Calculated properties

Q: What does transition-state theory on RPBE with r2SCAN+rVV10's prefactor give for a single Ru adatom on Cu(100) with 0.25 ML Pt substituted into the top layer (remark: not checked against measurements; a lower route may have been missed; the adatom is metastable, as it's lower once it enters or rearranges the surface; the added element's arrangement is assumed)?
A: The hop frequency per pathway in the easiest direction at 25 °C is 0.062 s⁻¹, the hop frequency per pathway in the easiest direction at 100 °C is 37 s⁻¹, the hop frequency per pathway in the easiest direction at 250 °C is 53000 s⁻¹ and the hop frequency per pathway in the easiest direction at 400 °C is 3e+06 s⁻¹.

Task: estimate the transition-state theory on PBEsol result for a single Cu adatom on a 1-ML pseudomorphic Ni overlayer on Ru(0001) (remark: not checked against measurements; the added element's arrangement is assumed; only a scale, as the barrier is under 3 kT).
Answer: hop frequency per pathway in the easiest direction at 25 °C 1.2e+11 s⁻¹, hop frequency per pathway in the easiest direction at 100 °C 2.1e+11 s⁻¹, hop frequency per pathway in the easiest direction at 250 °C 4.1e+11 s⁻¹ and hop frequency per pathway in the easiest direction at 400 °C 5.9e+11 s⁻¹